We ran r²SCAN+U+rVV10 on Fe(CO3)(SO4) (space group P-1) and found that its absolute value of eQV_zz/h at the sulfur nucleus is 2.68 MHz and its highest S NQR frequency is 1.37 MHz.
We ran DFT (r2SCAN) on Ti4N3S (space group P63/mmc) and found that its worst-axis ρ_0λ is 22.3 ×10⁻¹⁶ Ω m².
We ran DFT (r2SCAN) on erbium monosilicide (ErSi) (space group Cmcm) and found that its mean interband ε″ (800–2500 nm) is 16.
When Tl3Pa2PuTe6 (space group C2/m) is calculated with hybrid DFT (HSE06), the theoretical band gap E_g is 0.00 eV.
When WNi8Ir2 (space group P-1) is calculated with DFT (r2SCAN), the closest Ni–Ni contact distance is 2.49 angstrom, the shortest W–Ni bond length is 2.50 angstrom and the shortest Ni–Ir bond length is 2.52 angstrom.
When K3La(PO4)2 (space group P21/m) is calculated with DFT (r2SCAN), the G-modulus is 24.9 GPa, the Young modulus is 65.0 GPa, the Poisson's coefficient ν is 0.31, the density is 3.62 g/cm3, the B is 54.9 GPa and the universal anisotropy index A^U is 1.1.
We ran DFT (r2SCAN) on Sr3SiP4 (space group Pnma) and found that its mean Bader basin volume V_Bader of Sr is 19.7 Å³, its mean Bader basin volume V_Bader of Si is 10.5 Å³ and its mean Bader basin volume V_Bader of P is 31.8 Å³.
We ran DFT (r2SCAN) on TmMn2Ge2 (space group I4/mmm) and found that its largest sphere-integrated spin magnetic moment (4f moments omitted) is 3.46 Bohr magnetons.